First-principles data

CH2N on the mixed hafnium/nitrogen-terminated HfN (100) surface by RPBE//rev-vdW-DF2 (remark: the same calculation in rev-vdW-DF2 missed its lab check; the program warned about an electronic state) -> formation energy (against CH4(g), NH3(g) and H2(g)) 1.50 eV
hole-induced peroxide defect (self-trapped holes, net charge +2) in underdense amorphous InGaZnO4 (5.53 g/cm³), on atoms within a few Å of an O site at the top of the valence band, originally bonded to Ga at 2.00 Å, Zn at 2.06 Å, In at 2.08 Å, In at 2.16 Å, Fermi level at the conduction band minimum, against the perfect film by DD-PBE0 (remark: a learned potential made the glass; not checked against measurements, and a related check on crystals missed; one site in one model; includes a lasting rearrangement of the glass) -> formation energy (charge +2) 4.77 eV
missing O atom near the interface of amorphous SiO2 with amorphous InGaZnO4, atomistic model 2, distance to interface 1 = 4.4 Å, in a-SiO2, Si coordination number 2, EF − E_VBM(a-InGaZnO4) = 0, μ from the O2 molecule by r2SCAN (remark: one site in one model; not checked against measurements) -> formation energy (charge +1) 5.43 eV, formation energy (charge 0) 6.09 eV
Ir(C2H4)2Cp adsorbed on Al/Ir-terminated IrAl(110) by rev-vdW-DF2 (remark: this method missed its lab check) -> formation energy (against Ir(C2H4)2Cp(g)) -0.66 eV, formation energy (against Ir(s), CH4(g) and H2(g)) 10.13 eV
SiHN(C(CH3)(NCH(CH3)2))(CH(CH3)2)/CoSi(100) (Co/Si-terminated) by RPBE//rev-vdW-DF2 (remark: the same calculation in rev-vdW-DF2 missed its lab check) -> formation energy (against CH4(g), NH3(g), SiH4(g) and H2(g)) 8.25 eV
SiClI adsorbed on Ni-terminated δ-Ni2Si(100) (axes b < a < c) by rev-vdW-DF2 (remark: this method missed its lab check; an adsorbate has partly split) -> formation energy (against HCl(g), SiH4(g), HI(g) and H2(g)) -3.49 eV
peroxide defect (q = +2) formed by hole self-trapping in amorphous In-Ga oxide with In:Ga = 1:1, localized within a few Å of an O site at the valence band maximum, originally coordinated by one Ga (1.91 Å) and two In (2.04, 2.13 Å), Fermi level at the CBM, referenced to the defect-free film by HISS (remark: a learned potential made the glass; not checked against measurements, and a related check on crystals missed; one site in one model) -> formation energy (charge +2) 4.83 eV
cyclo[CH2CHCHCHCHCH] adsorbed on Rh(111) precovered with 7.9 CO per nm², 1.01 nm² of surface per periodic cell by r2SCAN+rVV10//rev-vdW-DF2 (remark: the same calculation in rev-vdW-DF2 missed its lab check on clean surfaces; the slab's lower magnetic state isn't used) -> formation energy (against CH4(g) and H2(g)) 5.15 eV, change in adsorption energy from the clean surface (positive if weaker) 0.66 eV
O interstitial in an amorphous In-Ga mixed oxide (In:Ga = 3:1 by moles of metal), peroxide configuration when the defect charge is 0, one O coordinated to In at 2.23 and 2.24 Å, the other to In at 2.07 and 2.17 Å, Fermi energy at the conduction band edge, relative to ½O2 by DD-PBE0 (remark: a learned potential made the glass; not checked against measurements, and a related check on crystals missed; a single hole may be bound too weakly; one site in one model) -> formation energy (charge -1) 0.43 eV
CH2NCH adsorbed on Ir(111) by r2SCAN+rVV10//rev-vdW-DF2 (remark: the same calculation in rev-vdW-DF2 missed its lab check) -> formation energy (against CH4(g), NH3(g) and H2(g)) 2.31 eV
MoCl2 adsorbed on Mo(321) by RPBE//rev-vdW-DF2 (remark: the same calculation in rev-vdW-DF2 missed its lab check; some starts fell apart, so it may be short-lived) -> formation energy (against Mo(s), HCl(g) and H2(g)) -3.04 eV
Ru(Me-amd) adsorbed on Al-terminated RuAl(100), Me-amd: N,N'-dimethylacetamidinate by RPBE//rev-vdW-DF2 (remark: the same calculation in rev-vdW-DF2 missed its lab check) -> formation energy (against Ru(s), CH4(g), NH3(g) and H2(g)) 6.08 eV
F-for-O substitution in amorphous Ga-Zn oxide with 1 Ga to every 5 Zn, n-type limit (EF at the CBM), chemical potentials set by ½F2 and ½O2, original first shell of the O site: Ga at 1.82 Å, Zn at 1.96, 2.02 and 2.38 Å by DD-PBE0 (remark: a learned potential made the glass; not checked against measurements; one site in one model) -> formation energy (charge +1) -0.01 eV, formation energy (charge -1) -0.36 eV
CH2C(CH2)CH2O_ads on ruthenium (10-11) by optB88-vdW//rev-vdW-DF2 (remark: the same calculation in rev-vdW-DF2 missed its lab check) -> formation energy (against CH4(g), H2O(g) and H2(g)) 2.46 eV
N-for-O substitution in amorphous Ga-Zn oxide with 1 Ga to every 1 Zn, Fermi level at the conduction band edge, reference states ½N2 and ½O2, oxygen site with original nearest neighbors Ga (1.79 Å) and Zn (1.90, 1.95 Å) by r2SCAN (remark: a learned potential made the glass; not checked against measurements, and a related check on crystals missed; one site in one model) -> formation energy (charge -1) 3.89 eV
amorphous In2O3 containing an F_i defect, site average, EF at the conduction-band edge, referenced to ½F2 by HSE06 (relaxed in HSE06) (remark: a learned potential made the glass; not checked against measurements) -> formation energy (charge -1) -2.77 eV